Computed values

formula	symmetry	case	method	remark	result
hexagonal La2O3	-	Er substitutional on La	DFT-r2SCAN	may be far off, from a poor partition	Bader charge of the Er atom in charge state +2 2.15 e; Bader charge of the Er atom in charge state 0 2.15 e; Bader charge of the Er atom in charge state -1 2.14 e
AlCu(201) slab	C2/m, no. 12	outer planes as cut: AlCu/Al/Cu2/Cu at depths of 0.0/0.1/0.7/0.8 Å, axes: 12.1 × 4.1 × 6.9 Å	rev-vdW-DF2	not checked against measurements	work function φ 4.48 eV
gaseous CHFI2⁻	-	doublet, anion of: fluorodiiodomethane	ωB97X-D3(BJ)	-	widest F–C–I angle 110 degrees; smallest ∠(H–C–I) 95 degrees; widest H–C–I angle 108 degrees; I-C-I bond angle 122 degrees
amorphous SiOCN network in which 11% of the atoms are hydrogen (simulation cell Si40O40N18C10H14)	-	reaction Si-N + HCl → Si-Cl + H-N of one molecule with one Si-N bond, one typical 1.74 Å bond, attacked Si coordination: 3 O + 1 N, leaving N coordination: 1 H + 2 Si, angles to the bond at that N: 107°, 139°	PBE0-D3(BJ) on r2SCAN+rVV10 geometries	the glass is a bond-switching model; the attacked bond doesn't fully break	calculated Γ-point band gap of the cell at the transition state 6.43 eV; calculated product-state energy gap of the cell at the Gamma point 6.49 eV
clean Pt(111)	-	H2 adsorbed, A = 1.07 nm² per cell	RPBE//r2SCAN+rVV10	not checked against measurements; its electronic state is in doubt	E_ads of the molecule (negative = bound) 0.07 eV
AlN(10-10) passivated with NH2 on Al and H on N, one on each top-layer atom	-	reaction N-H* + N-AlMe2* → (N)2AlMe* + CH4 (later ligand exchange; following N-H* + AlMe3 → N-AlMe2* + CH4; the grafted Al is bonded to one N and one NH2 of the surface), A = 0.93 nm² per surface cell	RPBE//r2SCAN+rVV10	not checked against measurements	reaction energy with products at infinite separation -0.06 eV; reaction energy to separated products at the most favorable site found -0.44 eV; reaction energy, final state = products on the surface before desorption 0.09 eV; desorption energy of the gaseous product -0.15 eV
bulk ScF3 crystal	Pm-3m	etch reaction ScF3(s) + H(Me2amd)(g) → ScF2(Me2amd)(g) + HF(g) (Me2amd = N,N'-dimethylacetamidinate)	RPBE//r2SCAN+rVV10	only r2SCAN+rVV10 has a lab check's verdict	overall reaction energy per removed atom 2.57 eV
PtSi(110) slab	Pnma, no. 62	outer planes as cut: Si/Pt/Pt/Si at depths of 0.0/0.5/0.6/1.1 Å, axes: 5.7 × 3.6 × 6.0 Å	rev-vdW-DF2	not checked against measurements	surface energy γ 1.59 J/m2